Simulation summary

| crystal | symmetry | system | functional | remark | result |
|---|---|---|---|---|---|
| the gas-phase ligand exchange Ti(CH3)3Br + Al(CH3)3 → Ti(CH3)4 + Al(CH3)2Br | - | - | collision-limit rate theory on CCSD(T)//ωB97X-D3(BJ) | not checked against measurements; no saddle was found, and the real rate may be far lower | log10 of an upper limit on the rate constant (cm³ molecule⁻¹ s⁻¹) at 100 °C in the high-pressure limit -14.6; log10 of an upper limit on the rate constant (cm³ molecule⁻¹ s⁻¹) at 200 °C in the high-pressure limit -13.5; log10 of an upper limit on the rate constant (cm³ molecule⁻¹ s⁻¹) at 300 °C in the high-pressure limit -12.8; log10 of an upper limit on the rate constant (cm³ molecule⁻¹ s⁻¹) at 400 °C in the high-pressure limit -12.2 |
| cubic diamond (C) | - | substitutional beryllium adjacent to substitutional nitrogen, charge 0, spin 1/2, about Cs symmetry, nucleus: Be with 1 N at 1.62 Å and 3 C at 1.64 to 1.77 Å, part of the defect, 1.77 Å from the atom with the most spin | PBEsol on HSE06 geometries | - | isotropic ⁹Be HFCC a_iso 0.16 MHz; ⁹Be dipolar HFC constant A_dip (A∥ = A_iso + 2A_dip) -3.12 MHz; e²qQ/h (⁹Be) -1.29 MHz; Voronoi spin population of the atom 0.106 electrons |
| a (111) superlattice of perovskite SrTiO3 and BaZrO3 | - | 1 and 1 cation planes in turn, stress-free | LDA | not checked against measurements | relative energy ΔE referenced to 0.5 perovskite SrTiO3 and 0.5 perovskite BaZrO3 132.5 meV per formula unit |
| intermediate of the gas-phase silylation Pt(CH3)2(cod) + SiH2Cl2 → Pt(SiHCl2)(CH3)(cod) + CH4 | - | singlet, whose only reacting bonds are the old Pt-C and the new Pt-Si; cod: 1,5-cyclooctadiene | PW6B95-D3(BJ)//ωB97X-D3(BJ) | not checked against measurements | enthalpy relative to the separated reactants at 298 K -14.3 kJ/mol |
| reaction Hf(N(CH3)2)4(NH2)* → Hf(N(CH3)2)4(NH)* + H* on Hf/N-terminated HfN(100) | - | - | rev-vdW-DF2 | this method missed its lab check | barrier height from the adsorbed reactant to the transition state 1.20 eV |
| diffusion of the Si self-interstitial along the coincidence interface of Si-terminated CoSi2(111) with bcc Ta(110) | - | commensurate 5:8 supercell, rotated 24.7°, with Ta strained 0.5%/-1.5% | r2SCAN | this method missed its lab check; an idealized interface; metastable, as the host can rebuild around the defect; the defect's lowest form includes an antisite, and might come apart | E_segr vs the same defect in bulk CoSi2 (<0 = bound) 0.01 eV |
| O_i near the o-Hf0.5Zr0.5O2(100)/a-SiO2 interface | - | 5.6 Å into the orthorhombic Hf0.5Zr0.5O2 from interface 2, bonded to 2 Hf + 1 O at charge 0, bonded to 2 Hf + 1 Zr at charge -2 | HISS | one site in one model; the same calculation in HSE06 missed its lab check | effective U for charge state -1 -1.30 eV |
| gaseous HfCl3 | - | name: hafnium trichloride | binary-encounter-Bethe (BEB) theory on G0W0 levels//ωB97X-D3(BJ) | not checked against measurements | electron-impact ionization rate constant (Maxwellian EEDF, T_e = 2 eV) 4.4e-16 m³/s; electron-impact ionization rate constant (Maxwellian EEDF, T_e = 3 eV) 3.4e-15 m³/s; electron-impact ionization rate constant (Maxwellian EEDF, T_e = 5 eV) 2.2e-14 m³/s; electron-impact ionization rate constant (Maxwellian EEDF, T_e = 10 eV) 1.1e-13 m³/s |
| dissociation SiH3CH3* → SiH2CH3* + H* on the mixed Ni/Si-terminated NiSi(111) surface precovered with 1.9 dmap per nm² | - | 1.54 nm² cell, dmap: 1-dimethylamino-2-propoxide | RPBE//rev-vdW-DF2 | not checked against measurements; an adsorbed state may be short-lived; the layer rearranges into a lower form than its reference; the layer has a lower arrangement that the search missed | energy change of the surface reaction, each species adsorbed on its own -1.27 eV |
| amorphous In-Zn oxide (In:Zn = 1:2) | - | O atom (of those within 4 Å) whose 1s level changes most at an O vacancy (charge 0) | r²SCAN with a full core hole | such values missed their lab check; a learned potential made the glass; some sites may ionize in a larger cell; some sites aren't minima in HSE06; some sites include a lasting rearrangement of the glass | O K-edge onset (σ = 0.25 Mb, 1 eV broadening, calibrated to expt. ZnO peak, avg. of 26 sites) 531.48 eV; onset energy E_onset of the O K absorption edge at 0.25 Mb (smallest of 26 site values, 1 eV broadening, calibrated against the measured ZnO peak) 530.90 eV; highest site-resolved O K-edge NEXAFS onset (26 sites, threshold of 0.25 Mb, spectra broadened by 1 eV and calibrated to the experimental peak of ZnO) 532.15 eV; 1σ spread in the O K-edge onset energy across 26 sites 0.35 eV; site-averaged oxygen K-edge X-ray absorption onset for the 8 atoms bound to 2 indium and 2 zinc (taken at 0.25 Mb after 1 eV broadening and calibration to the experimental peak of ZnO) 531.28 eV; site-averaged oxygen K-edge X-ray absorption onset for the 3 atoms bound to 1 indium and 2 zinc (taken at 0.25 Mb after 1 eV broadening and calibration to the experimental peak of ZnO) 531.32 eV |
| In2O3 with an amorphous structure | - | O atom (neighbours In at 2.15 Å (which has 5 O), In at 2.16 Å (6 O), In at 2.25 Å (4 O), In at 2.34 Å (5 O); 2.33 Å from the defect) at an O vacancy (charge 0; the missing O was bonded to 4 In; nearest metals In at 1.7 Å, In at 2.2 Å, In at 2.3 Å, In at 2.6 Å and In at 3.8 Å) | r²SCAN with half a core hole | such values missed their lab check; a learned potential made the glass; it may ionize in a larger cell; includes a lasting rearrangement of the glass | defect-induced shift of the same atom's O K-edge onset -0.67 eV; centre-of-gravity shift of the O K-edge absorption spectrum with respect to the same atom in the defect-free cell -0.63 eV |
| wurtzite AlN | - | nitrogen interstitial adjacent to a nitrogen interstitial, charge +1, spin 1/2, about C1 symmetry, nucleus: Al with 5 N at 1.78 to 2.28 Å, 2.28 Å from the atom with the most spin | HSE06 | - | quadrupole coupling constant C_Q(²⁷Al) -18.3 MHz; EFG asymmetry parameter η 0.77; Voronoi spin population of the atom 0.008 electrons; atomic s spin population ρ_s (PAW sphere) 0.002 electrons; d-projected spin magnetization within the atom's PAW sphere 0.004 electrons |
| silicon (100)-(2×1) surface with one OH group and one hydrogen atom per dimer and the groups lined up on one side of the row | - | band of the bend of OH bonded to Hf and Si (one mode per cell) at the reacting site before the step O-H* + O-HfCl3* → (O)2HfCl2* + HCl (earlier: HfCl4 binds at O-H and loses Cl as HCl), supercell cross-section 1.2 nm² | PBEsol | not checked against measurements | surface-normal component of the infrared intensity per cell 230 km/mol |
| 4H-SiC | - | silicon on the carbon site adjacent to the oxygen interstitial, 4H polytype, charge -1, spin 1/2, on the hexagonal site of C, about Cs symmetry, nucleus: Si with 3 C at 1.86 to 1.89 Å and 1 Si at 2.22 Å, 2.22 Å from the atom with the most spin | PBEsol on HSE06 geometries | this charge is never the stable one | Voronoi spin population of the atom 0.168 electrons |
| amorphous In-Zn oxide (In:Zn = 1:5) | - | Zn atom (bonded to 4 O; 2.42 Å from the defect) at interstitial H (charge -1; as a hydroxyl; nearest metals Zn at 2.2 Å, Zn at 2.3 Å, Zn at 2.4 Å, Zn at 2.4 Å and Zn at 2.5 Å) | LAK on r²SCAN geometries | such values missed their lab check; a learned potential made the glass; metals trap two of the electrons, and in HSE06 such forms are almost never as stable as charge +1; includes a lasting rearrangement of the glass; the sign means little, as η is near 1 | ⁶⁷Zn quadrupole coupling C_Q (eQV_zz/h) 9.3 MHz |
| monoclinic ZrO2 | P2_1/c, monoclinic | substitutional germanium impurity at the zirconium site adjacent to an oxygen interstitial, q = +2, 3-coordinate O site, point group C1 | r2SCAN | - | shortest O–O bond length at the defect 1.474 angstrom; d(O–O), 2nd shortest at the defect 1.488 angstrom; net spin magnetic moment 0 μ_B |
| amorphous In-Ga-Zn oxide (In:Ga:Zn = 5:1:6) | - | O atom (bonded to 1 In, 1 Ga and 1 Zn; 3.25 Å from the defect) at two interstitial H from a split H2 (charge 0; as one H on metal and a hydroxyl; the metals nearest to either H are Zn at 1.7 Å, Zn at 1.8 Å, In at 2.7 Å, Zn at 2.7 Å and Zn at 2.7 Å) | LAK on r²SCAN geometries | such values missed their lab check; a learned potential made the glass | NQCC C_Q for ¹⁷O 4.59 MHz |
| lithium-doped CdTe (F-43m) with a dopant concentration of 2.3×10²⁰ atoms/cm³ (1.56% of the cadmium replaced) | - | periodically repeated neutral impurity, at the pure host's r2SCAN+rVV10 lattice constants, SOC not included | TASK on r²SCAN geometries | not checked against measurements | depth of the Fermi level below the VBM (pristine host, same hole density, compensating jellium) 0.081 eV |
| CH3* → CH2* + H* on CH3-precovered Ir(211) (8.2 CH3/nm²) | - | cell cross-section 1.09 nm^2 | harmonic transition-state theory on r²SCAN+rVV10//rev-vdW-DF2 | the same calculation in rev-vdW-DF2 missed its lab check on clean surfaces' barriers; the layer rearranges into a higher form than its reference, and a lower one may exist; the barrier may be too high, as the path starts above the reactants' lowest state | log10(k_rev/s⁻¹) at 300 °C, per site at unit coverages 6.4 |
| amorphous InGaZnO_x (In/Ga/Zn molar ratio 1/3/6) | - | H atom (of a hydroxyl; nearest O at 0.985 and 1.96 Å; its O has Ga at 1.88 Å (which has 4 O), Zn at 2.03 Å (4 O)) at interstitial H (charge -1; as a hydroxyl; nearest metals Zn at 2.2 Å, Zn at 2.4 Å, Ga at 2.4 Å, Zn at 2.7 Å and Zn at 2.8 Å) | HSE06 on r²SCAN geometries | such values missed their lab check, which had only other elements; a learned potential made the glass; metals trap two of the electrons, and in HSE06 such forms are almost never as stable as charge +1; includes a lasting rearrangement of the glass | NQCC C_Q for ²H 0.236 MHz; EFG asymmetry parameter η 0.02 |
| amorphous Ga-Zn-O with Ga:Zn = 1:5 | - | O atom (bonded to 2 Ga and 1 Zn; 3.48 Å from the defect) at interstitial H (charge +1; as a hydroxyl; nearest metals Zn at 2.3 Å, Zn at 2.4 Å, Zn at 2.4 Å, Ga at 2.6 Å and Zn at 3.1 Å) | r2SCAN | not checked against measurements; a learned potential made the glass; includes a lasting rearrangement of the glass; without the cell's charged background, about 0.2 eV higher per unit of positive charge; with the core hole its sign may differ | initial-state oxygen 1s core-electron binding energy minus its mean value in the film without defects 0.07 eV; change in the atom's initial-state O 1s binding energy on introducing the defect 0.04 eV |
| a (101) superlattice of rutile TiO2 and GeO2 | - | 1 and 3 cation planes in turn, stress-free, space group P21/c, the ideal rutile cell's axes, single domain at 0 K and fixed strain | LDA | the same calculation in r2SCAN+rVV10 missed its lab check; undoped rutile TiO2 comes out much too soft | static relative permittivity ε_r (lowest principal value) 16.8; intermediate principal static dielectric constant 108; highest principal value of the static permittivity tensor 109 |
| Si(CH3)(OH)2–OSiH3 + H3PO4 (aqueous Si–O cleavage, low-k organosilicate cluster model) | - | microsolvated with 1 extra H2O, 1 mol·L⁻¹ etchant, associative (via adduct) | LC-ωPBE-D3(BJ)/SMD//B3LYP-D4 | this method missed its lab check | largest free energy barrier at 25 °C measured from the reactants or any preceding minimum 91.4 kJ/mol; log10(k_Eyring/s⁻¹) per bond at 25 °C with 1 mol/L etchant -3.2 |
| cubic InP | F-43m, cubic | substitutional nitrogen impurity at the phosphorus site adjacent to phosphorus on the indium site, charge +1, spin 1/2, about C3v symmetry, nucleus: In with 4 P at 2.54 to 2.61 Å, 7.05 Å from the atom with the most spin, mean of 3 alike | r²SCAN on HSE06 geometries | this charge is never the stable one; the isotropic part lacks core polarization; in a test radical the isotropic part was over 25% off the all-electron value | A_iso(¹¹⁵In) 18.7 MHz; anisotropic ¹¹⁵In hyperfine interaction constant b (A∥ = a + 2b) 2.14 MHz |
| rhombohedral (R3m) InGaZnO4 in which 4% of the Zn is replaced by Sb ([Sb] = 4.9×10²⁰ cm⁻³) | - | layered Ga/Zn ordering, periodically repeated neutral impurities of C_s symmetry, r2SCAN lattice of the pure host crystal, spin-orbit coupling not included | TASK on r²SCAN geometries | not checked against measurements; one dopant per cell can't show mixed charge states | number of free electrons per dopant atom 1 |
| amorphous Ga-Zn-O with Ga:Zn = 5:1 | - | Ga atom (bonded to 5 O; 3.60 Å from the defect) at an O vacancy (charge +2; the missing O was bonded to 3 Ga; nearest metals Ga at 2.2 Å, Ga at 2.3 Å, Ga at 2.4 Å, Ga at 2.9 Å and Ga at 3.3 Å) | r2SCAN | not checked against measurements; a learned potential made the glass; without the cell's charged background, about 0.2 eV higher per unit of positive charge; with the core hole its sign may differ | initial-state gallium 1s core-electron binding energy minus its mean value in the film without defects 0.11 eV; change in the atom's initial-state Ga 1s binding energy on introducing the defect 0.23 eV |
| amorphous Ga-Zn oxide (Ga:Zn = 1:2) | - | Zn atom (bonded to 4 O; 3.20 Å from the defect) at interstitial H (charge +1; as a hydroxyl; nearest metals Ga at 2.4 Å, Zn at 2.5 Å, Zn at 2.5 Å, Zn at 2.7 Å and Zn at 2.7 Å) | r2SCAN | such values missed their lab check; a learned potential made the glass; includes a lasting rearrangement of the glass; the sign means little, as η is near 1 | ⁶⁷Zn quadrupole coupling C_Q (eQV_zz/h) 4.9 MHz; EFG asymmetry parameter η 1 |
| Hf | P6_3/mmc, hexagonal | Si in solid solution | PBEsol on r²SCAN geometries | the same calculation in r2SCAN missed its lab check | equilibrium activation enthalpy of interstitial diffusion, with its most stable site as the zero of energy 2.52 eV |
| θ-Al2O3 | C2/m, monoclinic | substitutional magnesium impurity at the aluminum site adjacent to the hydrogen interstitial, charge -1, spin 1/2, on the Al site with 6 O at a mean 1.93 Å, about C1 symmetry, nucleus: Al with 4 O at 1.77 to 1.79 Å and 1 H at 1.99 Å, 1.99 Å from the atom with the most spin | PBEsol on HSE06 geometries | this charge is never the stable one; the sign means little, as η is near 1 | quadrupole coupling constant C_Q(²⁷Al) 4.86 MHz |
| isolated Sn adatom on clean β-Si3N4(0001) | - | - | transition-state theory on HSE06//r²SCAN+rVV10 with r²SCAN+rVV10's prefactor | the same calculation in r2SCAN+rVV10 missed its lab check on barriers; the surface is metastable, as it has a lower form | k_hop per path along the easiest direction (T = 25 °C) 0.00015 s⁻¹; k_hop per path along the easiest direction (T = 100 °C) 0.27 s⁻¹; k_hop per path along the easiest direction (T = 250 °C) 1400 s⁻¹; k_hop per path along the easiest direction (T = 400 °C) 160000 s⁻¹ |
| Rh at the (530)[001] Σ17 symmetric tilt GB in bcc Mo | - | 0.87 nm² per solute atom | RPBE | the same calculation in r2SCAN missed its lab check | segregation energy at the preferred site with respect to the substitutional position in bulk Mo (negative = exothermic) -1.23 eV |
| amorphous In-Zn oxide (In:Zn = 1:1) | - | O atom (bonded to 3 In and 1 Zn at 1.89 to 2.48 Å), defect-free, quenched sample 7 | r2SCAN | such values missed their lab check; a learned potential made the glass | NQCC C_Q for ¹⁷O 2.83 MHz; EFG asymmetry parameter η 0.86 |